Computed values

Q: What does r²SCAN give for the (11-20) surface of Ta2V2CN3 (P3m1) (4.7 Å film)?
A: The average nearest-neighbour interatomic distance is 1.932 Å, the film thickness (nucleus to nucleus) is 3.331 Å and the shortest interatomic contact is 1.839 Å.